DFT results

Q: What does r2SCAN, of the electrons alone, at long wavelengths give for alpha-PbO2-type GeO2?
A: The real part of the refractive index is 2.026 and the birefringence is 0.045.
In experiments on GeO2 (amorphous), the refractive index is 1.608 (at 589 nm, 293 K). In experiments on GeO2 (hexagonal, P3121), the size of the birefringence is 0.04.

Q: What does r2SCAN+rVV10 give for CsPdCl3 [#221] (spin-paired calculation)?
A: The enthalpy of formation is -1.43 eV atom⁻¹.